| formula | case | functional | remark | I$_{IR}$ per cell (E ⊥ surface) [km/mol] |
|---|---|---|---|---|
| a-SiO$_2$ with 4.1 surface OH sites per nm² | band of the O-H stretch of hydrogen-bonded OH bonded to Hf and Si (one mode per cell) at the reacting site before the step O-H* + O-HfI3* → (O)2HfI2* + HI (earlier: HfI4 binds at O-H and loses I as HI), computational cell 1.5 nm² in area | PBEsol | not checked against measurements; one small patch, and a learned potential made the glass | 110 |